First-principles data

Q: What does r2SCAN on r2SCAN+rVV10 geometries give for an O atom (in CH3O3S; bonded to S, and to Mo of the surface) of reacted MeSO3H (split into CH3O3S (on Mo) and H (on O)) on Mo(110)-(2×1) with 0.5 ML of O in threefold hollow sites (θ = 0.89 nm⁻²) (remark: other products may be lower)?
A: The Bader charge of O (ground state) is -1.34 e, the Bader charge of O (with the core hole, counting its charge) is -0.80 e and the adsorbate's gain of Bader electrons with the core hole (which overstates the charge transfer) is 0.33.

Q: What does LAK on r2SCAN geometries give for an O atom (bonded to 3 In and 1 Zn at 2.11 to 2.14 Å) in a-In–Ga–Zn–O with cation ratio In:Ga:Zn = 5:1:6 (defect-free quenched configuration #4) (remark: such values missed their lab check; a learned potential made the glass)?
A: The quadrupole coupling C_Q of ¹⁷O is -3.53 MHz.

Task: estimate the ωB97M-V without VV10//ωB97X-D3(BJ) result for gaseous Mo(NtBu)2Me2 (name: bis(tert-butylimido)dimethylmolybdenum).
Answer: dipole moment 1.30 D

Task: estimate the LAK on r2SCAN geometries result for a Zn atom (bonded to 4 O at 1.90 to 2.10 Å) (the higher in coupling of 2 such) in a-In–Ga–Zn–O with cation ratio In:Ga:Zn = 1:1:4 (defect-free quenched configuration #2) (remark: such values missed their lab check; a learned potential made the glass).
Answer: quadrupole coupling C_Q of ⁶⁷Zn 30.3 MHz